At the r2SCAN meta-GGA level, HfSnO4 (P-3m1) shows an effective mass of electrons of 0.46 m_0.
According to r2SCAN meta-GGA, RbAuS2 (No. 63) has an effective mass of electrons of 0.62 m_0.
At the mBJ level, CaC2 (I4/mmm) (+1.5% biaxial strain in the (001) plane) shows an effective mass of electrons of 0.50 m_0.
At the AK13 level, chalcopyrite CdSnP2 ([110], [001] shear strain component = +1.8%) shows an effective mass of electrons of 0.15 m_0. When unstrained CdSnP2 (chalcopyrite, I-42d) is measured, the electron mass is 0.036 m_e (300 K).
At the r2SCAN+D3(BJ) level, C2H6IP (No. 61) shows an effective mass of electrons of 1.61 m_0.
At the rVV10 level, GeH3BCl5PSi (P21/m) (at 1 GPa) shows an effective mass of electrons of 1.82 m_0.
According to PBEsol+D3(BJ), Na2TlSbO4 (I-42m) has an effective mass of electrons of 0.83 m_0.
According to r2SCAN+D3(BJ), C8H20Cl4Se2Sn (P21/c) (at 1 GPa) has an effective mass of electrons of 1.82 m_0.
According to MGGAC, LaInSe2 (No. 160) (remark: doubtful) has an effective mass of electrons of 1.83 m_0.
At the HSE06+D3(BJ) level, C14H12F12I2N2 (No. 2) (at a pressure of 2 GPa) (remark: doubtful) shows an effective mass of electrons of 4.64 m_0.
At the r2SCAN meta-GGA level, Mg3La2O6 (R3m) shows an effective mass of electrons of 0.61 m_0.
At the mBJ level, Au2InAsSe4 (I-4) shows an effective mass of electrons of 0.34 m_0.
According to WC, Cd3Zn2Se2Te3 (No. 160) ([1-100], [0001] shear strain component = +2.25%) has an effective mass of electrons of 0.06 m_0.
According to DFT-LDA, SnPt2Se6 (No. 12) has an effective mass of electrons of 0.37 m_0.
According to r2SCAN meta-GGA, SiGe5N8 (No. 6) ([001], [010] shear strain component = +3.6%) has an effective mass of electrons of 0.29 m_0.
According to DFT (PBEsol), PbBeZn2Se4 (No. 156) (remark: doubtful: the gap is so narrow that the bands may be inverted) has an effective mass of electrons of 0.86 m_0.